DFT results

r2SCAN with HSE06 band edges predicts that an interstitial Cu atom in ordered In₀.₂₅Al₀.₇₅P (space group #215) (atomically ordered alloy) (remark: a lower state may be missing) has a maximum stable charge state of 1 e and a lower limit of the stable charge states of 0.00 e. PBEsol on HSE06 geometries predicts that a Ti-for-Ge substitution in quartz-type GeO₂ (charge +1, spin 1/2, about C1 symmetry, nucleus: Ti with 4 O at 1.76 to 1.99 Å, part of the defect, 1.99 Å from the atom with the most spin) (remark: not checked against measurements; a lower, rearranged state exists) has an e²qQ/h of ⁴⁷Ti of 59.6 MHz.